First-principles data

DFT-r2SCAN gives Cu6VWSe8 (F-43m, no. 216) a Se 4p electron count per atom (filled states) of 4.6 and an occupied Se 4p band centre relative to the VBM of -4.42 eV. DFT-r2SCAN gives Fe2Co2Pt3 (Cmmm, no. 65) a Fe 3d electron count per atom (filled states) of 6.5, a centroid of the occupied Fe 3d PDOS (EF = 0) of -3.25 eV, a Co 3d electron count per atom (filled states) of 7.7, a centroid of the occupied Co 3d PDOS (EF = 0) of -2.87 eV, a Pt 5d electron count per atom (filled states) of 9.0 and a centroid of the occupied Pt 5d PDOS (EF = 0) of -3.82 eV. DFT-r2SCAN gives KCm2NbO6 (C2/m, no. 12) a K 3p electron count per atom (filled states) of 5.9, an occupied K 3p band centre relative to the VBM of -13.26 eV, a Cm 6d orbital occupancy per atom of 1.1, an occupied Cm 6d band center relative to the VBM of -3.75 eV, a Cm 5f orbital occupancy per atom of 7.1 and an occupied Cm 5f band center relative to the VBM of -1.33 eV. DFT-r2SCAN gives Ba3Pd4Al7 (C2/m) a Ba 5p electron count per atom (filled states) of 6.0, a centroid of the occupied Ba 5p PDOS (EF = 0) of -13.73 eV, a Pd 4d electron count per atom (filled states) of 9.4, a centroid of the occupied Pd 4d PDOS (EF = 0) of -3.45 eV, an Al 3p electron count per atom (filled states) of 2.4 and a centroid of the occupied Al 3p PDOS (EF = 0) of -2.77 eV. DFT-r2SCAN predicts that Cs2Al2GeSi (P4mm, no. 99) has a Cs 5p electron count per atom (filled states) of 5.9, a centroid of the occupied Cs 5p PDOS (EF = 0) of -10.27 eV, an Al 3p electron count per atom (filled states) of 1.9, a centroid of the occupied Al 3p PDOS (EF = 0) of -4.27 eV, a Ge 4s electron count per atom (filled states) of 1.4 and a centroid of the occupied Ge 4s PDOS (EF = 0) of -7.71 eV. DFT-r2SCAN predicts that Sc6Zn3Al (P21/m) has a Sc 3d electron count per atom (filled states) of 2.0, a centroid of the occupied Sc 3d PDOS (EF = 0) of -1.36 eV, a Zn 3d electron count per atom (filled states) of 9.9, a centroid of the occupied Zn 3d PDOS (EF = 0) of -7.19 eV, an Al 3p electron count per atom (filled states) of 2.8 and a centroid of the occupied Al 3p PDOS (EF = 0) of -2.04 eV. DFT-r2SCAN predicts that LaSc2O4 (Cmcm, no. 63) has a La 5d electron count per atom (filled states) of 1.3, a centroid of the occupied La 5d PDOS (EF = 0) of -5.90 eV, a La 4f electron count per atom (filled states) of 0.2, a centroid of the occupied La 4f PDOS (EF = 0) of -4.83 eV, a Sc 3d electron count per atom (filled states) of 1.3 and a centroid of the occupied Sc 3d PDOS (EF = 0) of -5.61 eV. r2SCAN+rVV10 predicts that C7H5IO (P21/c) has an I 5p electron count per atom (filled states) of 4.9 and an occupied I 5p band centre relative to the VBM of -1.31 eV. r2SCAN+U predicts that Cu4O(AsO4)2 (P-1, no. 2) has a Cu 3d electron count per atom (filled states) of 9.2, an occupied Cu 3d band centre relative to the VBM of -3.10 eV, an As 4s electron count per atom (filled states) of 0.5, an occupied As 4s band centre relative to the VBM of -9.12 eV, an As 4p electron count per atom (filled states) of 1.2 and an occupied As 4p band centre relative to the VBM of -5.19 eV. DFT-r2SCAN predicts that Ag6ZnSn (Amm2, no. 38) has an Ag 4d electron count per atom (filled states) of 9.9, a centroid of the occupied Ag 4d PDOS (EF = 0) of -5.10 eV, a Zn 3d electron count per atom (filled states) of 10, a centroid of the occupied Zn 3d PDOS (EF = 0) of -7.78 eV, a Sn 5s electron count per atom (filled states) of 1.7 and a centroid of the occupied Sn 5s PDOS (EF = 0) of -7.69 eV. DFT-r2SCAN gives Y5S7 (C2/m) an Y 4d electron count per atom (filled states) of 1.8, a S 3p electron count per atom (filled states) of 4.8 and a centroid of the occupied S 3p PDOS (EF = 0) of -4.43 eV. r2SCAN+rVV10 predicts that C2H8N8O6 (P-1, no. 2) has a N 2p electron count per atom (filled states) of 2.9 and an occupied N 2p band centre relative to the VBM of -6.06 eV.